We ran r2SCAN + spin-orbit coupling on antifluorite dirubidium telluride and found that its valence-band spin splitting is 0.00 meV, its valence-band spin-splitting constant is 0.00 eV Å, its spin splitting of the conduction band is 0.00 meV and its conduction band spin splitting parameter αc is 0.00 eV Å. We ran r2SCAN + spin-orbit coupling on C13H14N4O3S (P-1, no. 2) and found that its valence-band spin splitting is 0.00 meV, its valence-band spin-splitting constant is 0.00 eV Å, its spin splitting of the conduction band is 0.00 meV and its conduction band spin splitting parameter αc is 0.00 eV Å. When GeS2F12 (Pnnm, no. 58) is calculated with r2SCAN + spin-orbit coupling, the valence-band spin splitting is 0.00 meV, the valence-band spin-splitting constant is 0.00 eV Å, the spin splitting of the conduction band is 0.00 meV and the conduction band spin splitting parameter αc is 0.00 eV Å. When YCuTe2 (P-421m) is calculated with r2SCAN + spin-orbit coupling, the valence-band spin splitting is 0.00 meV, the valence-band spin-splitting constant is 0.13 eV Å and the spin splitting of the conduction band is 0.00 meV.